Calculated properties

amorphous Si3N4 with 4.3 NH2 and 4.3 NH per nm², (cyclopentadienyl)tris(dimethylamido)hafnium adsorbed on a full inhibitor layer of benzotriazole (bound by benzotriazole + NH2* → C6H4N3* + NH3; 3.4 per nm²), less one molecule per cell,, 1.16 nm² cell / transition-state theory on ωB97M-V//r²SCAN+rVV10 (remark: not checked against measurements; one patch of a glass that a learned potential made; the slab has a lower form; with estimated vibrations) / k_B T² d ln k_des/dT for molecular desorption at 250 °C 1.09 eV / log10 k_des (k_des in s⁻¹) for desorption of the intact molecule at 150 °C 6.1 / log10 k_des (k_des in s⁻¹) for desorption of the intact molecule at 250 °C 8.6 / log10 k_des (k_des in s⁻¹) for desorption of the intact molecule at 350 °C 10.2
OH-terminated amorphous Al2O3 (7.2 OH nm⁻²), MoO2Cl2 adsorbed on a full inhibitor layer of chlorotrimethylsilane (bound by SiMe3Cl + H* → SiC3H9* + HCl; 2.7 per nm²), less one molecule per cell,, 1.11 nm² cell / transition-state theory on rev-vdW-DF2//r²SCAN+rVV10 (remark: not checked against measurements; one patch of a glass that a learned potential made; the slab has a lower form; with estimated vibrations) / k_B T² d ln k_des/dT for molecular desorption at 400 °C 0.90 eV / log10 k_des (k_des in s⁻¹) for desorption of the intact molecule at 250 °C 9.1 / log10 k_des (k_des in s⁻¹) for desorption of the intact molecule at 400 °C 11.1 / log10 k_des (k_des in s⁻¹) for desorption of the intact molecule at 550 °C 12.3
amorphous SiO2 with 4.1 OH per nm², Mo(C6H6)2 adsorbed on a full inhibitor layer of bis(dimethylamino)dimethylsilane (bound by SiMe2(NMe2)2 + H* → SiC4H12N* + C2H7N; 2.1 per nm²), less one molecule per cell,, 1.45 nm² cell / transition-state theory on optB88-vdW//r²SCAN+rVV10 (remark: not checked against measurements; a structure isn't fully relaxed; one patch of a glass that a learned potential made; the reference layer relaxed to a lower form; the slab has a lower form; with estimated vibrations) / k_B T² d ln k_des/dT for molecular desorption at 250 °C 0.85 eV / log10 k_des (k_des in s⁻¹) for desorption of the intact molecule at 150 °C 6.3 / log10 k_des (k_des in s⁻¹) for desorption of the intact molecule at 250 °C 8.3 / log10 k_des (k_des in s⁻¹) for desorption of the intact molecule at 350 °C 9.6
clean (110) facet of W, tetrakis(dimethylamido)zirconium adsorbed on a full inhibitor layer of bis(dimethylamino)dimethylsilane (bound by SiMe2(NMe2)2 → SiC4H12N* + C2H6N*; 1.3 per nm²), less one molecule per cell,, 1.48 nm² cell / transition-state theory on r²SCAN+rVV10 (remark: not checked against measurements; its electronic state is in doubt; with estimated vibrations) / k_B T² d ln k_des/dT for molecular desorption at 250 °C 2.61 eV / log10 of the attempt frequency for molecular desorption in s⁻¹ at 250 °C 24.1 / log10 k_des (k_des in s⁻¹) for desorption of the intact molecule at 150 °C -7.0 / log10 k_des (k_des in s⁻¹) for desorption of the intact molecule at 250 °C -1.0 / log10 k_des (k_des in s⁻¹) for desorption of the intact molecule at 350 °C 3.0